Simulation summary

According to r²SCAN, orthorhombic ordered W$_{0.5}$Mo$_{0.5}$O$_2$ in #65 (-1.5% uniaxial strain along [001]) has a density of states within about 0.2 eV of the Fermi energy of 0.270 states/eV per atom, a Drude plasma energy ħω_p averaged over directions of 4.042 eV, a product of resistivity and electron mean free path, averaged over directions of 16.85 10⁻¹⁶ Ω m², a strain energy E$_s$ of 3.192 meV atom⁻¹ and a uniaxial stress (tension positive) of -6.632 GPa.

According to r²SCAN, rhombohedral Mo$_2$HfSi$_2$C$_5$ in #160 (remark: doubtful: the average over energy may be far from the value at the Fermi level itself, and can even change the other way) has a density of states within about 0.2 eV of the Fermi energy of 0.357 states/eV per atom.

According to GGA-PBEsol, trigonal Al$_3$NiRu$_2$ in #164 (at 5 GPa) has a density of states within about 0.2 eV of the Fermi energy of 0.227 states/eV per atom.

According to DFT-LDA, Mn3Ga2Al in Cmmm (+3% shear strain between [010] and [001]) has a density of states within about 0.2 eV of the Fermi energy of 0.551 states/eV per atom, a spin polarization near E$_F$ of -29.67 % and a maximum spin magnetic moment on a single atom of 2.384 μ_B.

According to PBEsol+D3(BJ), trigonal HgLiCsF$_6$ in #149 has a density of states within about 0.2 eV of the Fermi energy of 1.088 states/eV per atom.

At the GAM level, orthorhombic Fe$_2$YLaGe$_2$Si$_4$ in #38 shows a density of states within about 0.2 eV of the Fermi energy of 0.428 states/eV per atom.

At the r2SCAN+SOC level, orthorhombic ZnCuHf in #71 shows a density of states within about 0.2 eV of the Fermi energy of 0.698 states/eV per atom.

According to LAK, Ag3Au2Zn in P4/mmm (on the lattice of Mg3Au2Zn) has a density of states within about 0.2 eV of the Fermi energy of 0.254 states/eV per atom.